Task: estimate the PBEsol result for a (10-10) slab of HfZr<sub>2</sub>N<sub>3</sub> (space group No. 164) (t<sub>film</sub> = 5.6 Å).
Answer: γ<sub>surf</sub> 2.85 J/m²

Q: What does PET-OMAD-S (machine-learned potential) give for a (10-10) slab of Hf<sub>2</sub>TiN<sub>3</sub> (space group No. 164) (t<sub>film</sub> = 8.1 Å)?
A: The γ<sub>surf</sub> is 2.87 J/m².